Calculated properties

r2SCAN+rVV10 gives NH2 adsorbed on hydroxylated rutile SnO2(110), with 4.7 terminal OH and 4.7 bridging OH per nm² (coverage 0.78 per nm², intact) (remark: at best metastable, as a reacted form is lower in r2SCAN+rVV10) a largest harmonic wavenumber of the adsorbed species of 3499 cm^-1.